monoclinic TeBr3 (Cm), under an applied pressure of 1.5 GPa; PET-OMat-S+D3(BJ) (machine-learned potential); lowest zone-center optical phonon frequency (negative if imaginary): 36.91 cm⁻¹
Rb2PtTe2 (Immm); DFT (PBEsol); lowest zone-center optical phonon frequency (negative if imaginary): 42.26 cm⁻¹; ⟨ε∞⟩: 7.001; static refractive index n(0) averaged over directions: 2.646
hexagonal VCrIr3Mn3 (P-6m2); DFT (r2SCAN); lowest zone-center optical phonon frequency (negative if imaginary): -64.40 cm⁻¹
ZrRuCoAl (F-43m); DFT (PBEsol); lowest zone-center optical phonon frequency (negative if imaginary): 217.8 cm⁻¹